We ran optB88-vdW//rev-vdW-DF2 on CH2CH2I adsorbed on Ru(0001) already carrying 11.8 F adatoms per square nanometre (1.02 nm² cell) (remark: the same calculation in rev-vdW-DF2 missed its lab check on clean surfaces) and found that its formation energy w.r.t. CH4(g) + HI(g) + H2(g) is 1.56 eV.
When model 2 of the a-HfO2/a-SiO2 interface with a nearby oxygen vacancy (5.3 Å into the amorphous SiO2 from interface 1, total charge 0, reaction: Si-Si + H2O → Si-OH + H-Si) is calculated with r²SCAN (remark: one path at one site in one model; not checked against measurements), the E_TS − E_IS is 0.98 eV, the E_TS − E_FS is 2.81 eV and the reaction energy (negative = exothermic) is -1.83 eV.
We ran HSE06 on r²SCAN geometries on a Ga atom (neighbours O at 1.82, 1.92, 1.95, 2.00 and 2.02 Å; nearest metal Ga at 2.78 Å; 6.78 Å from the defect) at an O vacancy holding one H (charge 0; as H on metal; the missing O was bonded to 2 In, 1 Ga and 1 Zn; nearest metals Ga at 1.8 Å, Zn at 2.0 Å, In at 2.3 Å, In at 3.6 Å and In at 3.7 Å) in a-InGaZnO4 cooled at a rate of 270 × 10¹² K/s (remark: a learned potential made the glass; this form is never the stable one in HSE06) and found that its s-orbital spin population in the atom's PAW sphere is 0.004 electrons, its spin-up minus spin-down p occupancy of the atom's PAW sphere is 0.004 electrons and its d-orbital spin population in the atom's PAW sphere is 0.001 electrons.
We ran r²SCAN on GaP (F-43m) with C on 3.12% of the Ga sites (7.7×10²⁰ cm⁻³) (periodic array of neutral dopants, at the undoped r2SCAN lattice, no spin-orbit coupling) (remark: not checked against measurements) and found that its calculated in-gap impurity band centroid above the valence band edge is 1.39 eV, its calculated minimum energy E_min of the impurity-derived gap states (vs. VBM) is 0.92 eV, its calculated E_max(in-gap impurity band) − E_v is 1.52 eV, its occupied fraction of the impurity-derived gap states is 50 %, its fraction of the in-gap impurity band localized on C is 18 % and its degree of localisation of the in-gap impurity band on the atoms neighbouring C is 32 %.
When a fluorine dopant on an antimony site in ordered Ga0.5Al0.5Sb (P-4m2) (an ordered alloy) is calculated with HSE06 (remark: spin-orbit coupling matters here, and is left out), the E(0/2+) - E_VBM is 0.33 eV and the E_CBM - E(0/2+) is 0.76 eV.
We ran PBEsol on a 2-atom Mg cluster on TiN(111), with a full layer of NH in the places of the next N (unreacted with the surface) (remark: the same calculation in r2SCAN+rVV10 missed its lab check; an idealized termination) and found that its flat-lying to heaped or upright conversion energy is 1.21 eV.
We ran HSE06 on r²SCAN geometries on an O atom (bonded to 1 In and 2 Ga; 3.03 Å from the defect) at interstitial H (charge +1; as a hydroxyl; nearest metals Ga at 2.5 Å, Ga at 2.6 Å, In at 2.8 Å, Ga at 2.8 Å and In at 2.9 Å) in amorphous In-Ga oxide (In:Ga = 1:5) (remark: such values missed their lab check; a learned potential made the glass) and found that its ¹⁷O quadrupole coupling constant (C_Q) is 5.69 MHz.
When F⁻-induced Ge–Si bond scission in the SiGe model cluster Ge(OH)F2-SiH3 in water (3 further explicit waters, etchant at 1 mol/L, associative path) is calculated with PBE0-D3(BJ)/SMD//B3LYP-D4 (remark: this method missed its lab check; the change with temperature is unreliable; ωB97M-V's barriers for Ge and SiGe are far above those from measured etch rates), the base-10 logarithm of the per-bond Eyring rate in s⁻¹ at 80 °C and an etchant concentration of 1 mol L⁻¹ is -11.2.
We ran rev-vdW-DF2 with spin-orbit coupling on a bilayer of MoSSe (Se-Mo-S from the bottom) on MoSSe (S-Mo-Se from the bottom) in AbA BcB stacking (at -2% biaxial strain, sites lettered from the bottom, anions in capitals) (remark: not checked against measurements) and found that its energy spacing between the highest and second-highest valence bands at K is 39 meV and its electrostatic potential offset Δφ of the upper layer relative to the lower (averaged over atomic positions) is -28.4 mV.
We ran r²SCAN+rVV10 on W(CO)6 on F-functionalized α-cristobalite SiO2(101) (4.9 F per nm²) (coverage 0.61 per nm², intact) and found that its total Bader charge summed over the adsorbate atoms, net of nuclear charge is 0.01 e and its vacuum level shift ΔE_vac due to adsorption is -0.13 eV.
We ran DD-r²SCAN on the zinc-zinc pair (Zn_{Ga}–Zn_{Ga}) in monoclinic gallium(III) oxide (in its lowest form at each charge) (remark: not checked against measurements) and found that its relaxation volume of the defect with charge 0 is 8.6 Å^3, its slope of the defect formation energy versus biaxial strain in the (001) plane (tensile positive) for charge state 0 is -226 meV/% and its dE_f/dε (uniaxial stress ∥ [100], tensile ε > 0, q = 0) is -129 meV/%.
We ran r²SCAN on vanadium (V, which isn't a vacancy) on Ti's site in tetragonal PbTiO3 (P4mm) and found that its QTAIM charge of the V atom with the defect in the +1 charge state is 2.32 e and its QTAIM charge of the V atom with the defect in the 0 charge state is 2.14 e.
We ran rev-vdW-DF2 on the reaction Cu(P(CH3)3)(Cp)* + O* → Cu(cyclo[CCHCHCHCH])(P(CH3)3)* + OH* on Cu(111) (remark: this method missed its lab check) and found that its energy barrier measured from the isolated adsorbed reactants is 0.77 eV.
When near-interface H interstitial in Al2O3/Ge(001) (1.8 Å into the amorphous Al2O3 from interface 1, the upper (001) face of Ge against Al2O3, bonded to 1 O at charge +1, bonded to 1 O at charge -1, Fermi level at the VBM of Ge, against H2 molecules) is calculated with r²SCAN (remark: one site in one model; the H stays a proton, with its electrons on the stack's own atoms; not checked against measurements), the formation energy of the defect with charge q = -1 is 0.03 eV.
When the aluminum-lanthanum pair (Al_{Hf}–La_{Hf}) in ordered Hf0.5Zr0.5O2 (Pc) (polar orthorhombic phase, Hf and Zr in alternate (001) planes, charge -1, spin 1/2, about C1 symmetry, nucleus: O with 1 Al at 1.88 Å, 1 Zr at 2.28 Å and 1 La at 2.60 Å, with the most spin) is calculated with HSE06 (remark: this charge is never the stable one), the ¹⁷O HFC principal value A_ii (lowest in magnitude) is 37.9 MHz, the ¹⁷O A-tensor eigenvalue of intermediate magnitude is 38.2 MHz, the largest-magnitude principal value of the ¹⁷O hyperfine tensor is -253 MHz and the core-polarization contribution to the ¹⁷O isotropic hyperfine coupling constant is 83.4 MHz.
We ran r²SCAN + transition-state theory with a kT/h prefactor on As_2O≡Ga• near Al2O3 on cation-terminated In0.5Ga0.5As(001) (0.5 Å into the In0.5Ga0.5As from interface 2, the lower cation-terminated (001) face of In0.5Ga0.5As against Al2O3, total charge -1, reaction: Ga-H + H in a bond of the channel → bare Ga + H2) (remark: one path at one site in one model; the bonds that change differ from those named; not checked against measurements) and found that its log10(k_forward [s⁻¹]), ZPE included, at 125 °C is 5.3, its log10(k_forward [s⁻¹]), ZPE included, at 400 °C is 8.6, its log10 of the backward rate constant in s⁻¹, including ZPE correction, at 125 °C is 6.7 and its log10 of the backward rate constant in s⁻¹, including ZPE correction, at 400 °C is 9.4.